## tetragonal ZnCuRu (space group P4/nmm, no. 129)
r2SCAN results
remark: metallic, and in good metals electrons carry most of the heat
bulk over shear modulus: 2.42
longitudinal sound speed: 5.20 km/s
transverse sound speed: 2.68 km/s
mean sound speed: 3.01 km/s
Debye temperature: 382 K
minimum lattice thermal conductivity: 1.1 W/(m K)

## orthorhombic yttrium oxycarbonate (Y2O2(CO3)) (space group Ama2, no. 40)
r2SCAN results
mean Bader charge (Y): 2.27 e
mean Bader charge (C): 2.38 e
mean Bader charge (O): -1.38 e

## orthorhombic K3GdGe3O10H2 (space group Pnma, no. 62)
r2SCAN shifted to the HSE06 gap results
refractive index at 589 nm (along a): 1.67
refractive index at 589 nm (along b): 1.63
refractive index at 589 nm (along c): 1.66

## Mg3Ni4As4 (space group Immm)
r2SCAN results
energy of formation: -0.43 eV per atom

## monoclinic CuZn3O9P2 (space group C2/m, no. 12)
r2SCAN results
energy above hull: 36 meV/atom
cohesive energy: 4.63 eV/atom
density: 4.66 g/cm³

## MnSn2S3 (space group Pnma)
r2SCAN+rVV10 results
energy above hull: 105 meV/atom
cohesive energy: 3.88 eV/atom
density: 4.48 g/cm³
formation energy with spin-orbit coupling: -0.603 eV/atom

## rhombohedral Al4Pt3Pd (space group R3, no. 146)
r2SCAN results
states at the Fermi level per eV per atom of its element (Pd 4d): 0.094
states at the Fermi level per eV per atom of its element (Pt 5d): 0.13
states at the Fermi level per eV per atom of its element (Al 3p): 0.16

## monoclinic PdBa3O (space group C2/c, no. 15)
r2SCAN+rVV10 results
mean Bader basin volume (Ba): 36.2 Å³
mean Bader basin volume (Pd): 49.4 Å³
mean Bader basin volume (O): 20.0 Å³

## Pb5Cu2Cl12 (space group C2/m)
r2SCAN+rVV10 results
band centre from the valence band top (filled shells, Cl 3p): -3.99 eV

## tetragonal Au4Cu5Rh (space group P4/mmm, no. 123)
r2SCAN results
remark: metallic, and in good metals electrons carry most of the heat
bulk over shear modulus: 4.37
longitudinal sound speed: 3.92 km/s
transverse sound speed: 1.64 km/s
mean sound speed: 1.86 km/s
Debye temperature: 228 K
minimum lattice thermal conductivity: 0.68 W/(m K)

## YFeNi4 (space group P-6m2)
r2SCAN results
plasma frequency: 3.79 eV
rms Fermi velocity: 3.20 ×10⁵ m/s
resistivity times mean free path: 13.6 ×10⁻¹⁶ Ω m²
lowest plasma frequency: 3.66 eV
highest plasma frequency: 4.03 eV
resistivity times mean free path along best axis: 11.1 ×10⁻¹⁶ Ω m²

## monoclinic Ir3CaBa4O12 (space group C2/m, no. 12)
r2SCAN results
largest spin moment within a sphere: 0.68 μB